Simulation summary

sodium iron double molybdate in C2/c, #15 was studied in r2SCAN+U, where its crystal density equals 3.73 g/cm³ and its E_hull (compound itself excluded from the hull) equals 2 meV per atom.